Simulation summary

Calculations on the initial uptake of AsH3 with no inhibitor on Si(100)-(2×1) with Cl-Si-Si-Cl dimers versus OH-terminated amorphous SiO<sub>2</sub> (4.1 groups/nm²) (precursor gas at 10 Pa) with transition-state theory on ωB97M-V//r2SCAN+rVV10 (no better than guessing on published processes) (remark: r2SCAN+rVV10 missed its lab check on sticking probabilities; first steps on ideal surfaces, not a film's selectivity; one patch of a glass that a learned potential made; the limits are for a further step that takes 1 s or no time; the slab has a lower form; this approach missed its lab check on selectivity) yield a lower bound on log10 of the uptake rate on chlorine-terminated silicon relative to SiO<sub>2</sub> at 400 °C of 6.2, a lower bound on log10 of the uptake rate on chlorine-terminated silicon relative to SiO<sub>2</sub> at 500 °C of 5.3, a lower bound on log10 of the uptake rate on chlorine-terminated silicon relative to SiO<sub>2</sub> at 600 °C of 4.6, an upper bound of log₁₀ of the uptake rate on chlorine-terminated silicon relative to SiO<sub>2</sub> at 400 °C of 9.5, an upper bound of log₁₀ of the uptake rate on chlorine-terminated silicon relative to SiO<sub>2</sub> at 500 °C of 8.2 and an upper bound of log₁₀ of the uptake rate on chlorine-terminated silicon relative to SiO<sub>2</sub> at 600 °C of 7.2.